Calculated properties

Crystal; Space group; System; Theory; Result
Zr2Sc2Se3S3; Pm; -; hybrid DFT (HSE06); V/N 23.0 Å³ per atom
Cd2OS; I-42d; (110) surface, 3.9 Å thick; MS2; IP 6.02 eV